crystal  functional  remark  highest occupied level minus bulk valence band maximum [eV]  lowest empty level relative to the bulk CBM [eV]
Σ5 (001) twist grain boundary in rock-salt MgO  r²SCAN  from thin grains and few k-points, so it can be tenths of an eV off  0.14  -0.99
Σ99 (557)[1-10] symmetric tilt grain boundary in diamond-cubic Si  r²SCAN  from thin grains and few k-points, so it can be tenths of an eV off; a lower structure may exist; the cell has a built-in field; may depend on the cell's size  -0.14  0.03
Σ13 (320)[001] symmetric tilt grain boundary in diamond-cubic C  PBEsol  from thin grains and few k-points, so it can be tenths of an eV off  -0.07  -0.65
(302) symmetric tilt boundary about the [010] axis in rutile-phase TiO2  r²SCAN  from thin grains and few k-points, so it can be tenths of an eV off; the two grains' band edges are offset, which narrows the gap; may depend on the cell's size; a lower structure may exist; the boundary is a wide layer  -0.15  0.10
β-Ga2O3 (-301)-TB  r²SCAN  from thin grains and few k-points, so it can be tenths of an eV off  0.20  -0.32
the (111) twin boundary in monoclinic ZrO2  PBEsol  from thin grains and few k-points, so it can be tenths of an eV off; the two grains' band edges are offset, which narrows the gap  0.19  0.14
(102) symmetric tilt boundary about the [010] axis in rutile-phase SnO2  PBEsol  from thin grains and few k-points, so it can be tenths of an eV off  0.02  -0.11
Σ3 (0001) twin boundary in corundum Al2O3  PBEsol  from thin grains and few k-points, so it can be tenths of an eV off  0.15  -0.09
monoclinic HfO2 with a (112) twin boundary  r²SCAN  from thin grains and few k-points, so it can be tenths of an eV off; the two grains' band edges are offset, which narrows the gap; a lower structure may exist  -0.02  0.13